DFT results

At the r²SCAN molecular dynamics level, the recoil ejection of F from the surface of reconstructed bare monoclinic HfO₂(001) with O then replaced by 2 F at 8.5 per nm² (1.06 nm² slab at 0 K, F launched at 16.88 eV along the outward normal from 2.54 Å below the top atom, 3 bonds to substrate Hf, single run) shows a kinetic energy of the F along the normal (at 4.15 fs) of 16.22 eV, a kinetic energy of the F along the normal (at 8.45 fs) of 14.06 eV, a kinetic energy of the F along the normal (at 12.41 fs) of 10.31 eV, a kinetic energy of the F along the normal (at 18.17 fs) of 5.66 eV, a kinetic energy of the F along the normal (at 26.01 fs) of 3.56 eV and a kinetic energy of the F along the normal (at 34.91 fs) of 2.47 eV.